Simulation summary

When LaBiAl2O6 (space group R3) (+3% biaxial strain in the (0001) plane) is calculated with DFT (PBEsol), the cell volume per atom is 11 Å³/atom.
We ran LAK on ZnMg5 (space group P-6m2, #187) and found that its electronic DOS in a window of about ±0.2 eV centered on the Fermi energy is 0.330 states/eV per atom.
When Sn3Ge5 (space group Cm) (+1% biaxial strain in the (001) plane) is calculated with MACE-MPA-0 (machine-learned potential), the lowest optical phonon frequency at Γ (imaginary shown as negative) is 46.81 cm-1.
We ran r2SCAN meta-GGA on TiSe2 (space group Pbcn, #60) (-2.4% biaxial strain in the (001) plane, other dimensions held) (remark: without LO-TO splitting) and found that its highest Γ-point phonon frequency is 328 cm-1.
We ran GFN1-xTB (tight binding) on GaIn4P4As (space group Imm2, #44) and found that its cell volume per atom is 26 Å³/atom.
When Zn2CuPd3 (space group P4/mmm, #123) is calculated with DFT-LDA, the electronic DOS in a window of about ±0.4 eV centered on the Fermi energy is 0.281 states/eV per atom.
We ran TM on AgTaGe2 (space group P4/nmm, #129) and found that its E_form is -0.1 eV/atom.
We ran r2SCAN meta-GGA on Sn6Se2Te3S (space group C2) and found that its E_form is -0.3 eV/atom.